Task: estimate the PBEsol result for the band of the C-C stretch of CH3 bonded to C (mixed with the rock of CH3 bonded to C; one mode per cell) at the reacting site before the step O-H* + O-Ru(EtCp)* → (O)2Ru* + EtCpH (earlier: Ru(EtCp)(dmpd) binds at O-H and loses dmpd as Hdmpd; dmpd = 2,4-dimethylpentadienyl) on amorphous SiO2 slab bearing 4.1 OH per square nanometer of surface (supercell cross-section 1.5 nm²) (remark: not checked against measurements; one small patch, and a learned potential made the glass).
Answer: IR intensity per cell with the field normal to the surface 1.8 km/mol